Computed values

1. Sn3AuCu [P-1]: DFT-r2SCAN principal EFG component Vzz at the Cu site 1.26 ×10²¹ V/m², ηQ(Cu) 0.89, absolute value of the nuclear quadrupole coupling constant of copper 6.71 MHz, highest ν_NQR(Cu) 3.77 MHz
2. ZnYLa2S5 [Cmc21]: DFT-r2SCAN elastic tensor component C44 28.2 GPa, elastic tensor component C55 61.2 GPa, elastic tensor component C66 40.8 GPa
3. TiLi2NaCl6 [P1]: r2SCAN+U effective density of states for holes at T = 300 K 2.5e+20 per cm³, spacing between the uppermost valence band and the next one of like spin 1.62 eV, magnitude of the VBM offset between spin channels 1.71 eV
4. GaY8As3Se4 [R-3m]: DFT-r2SCAN C_abs/V of a small sphere in water (400–700 nm) 14 μm²/μm³, C_abs/V of a small sphere in water (700–1350 nm) 13 μm²/μm³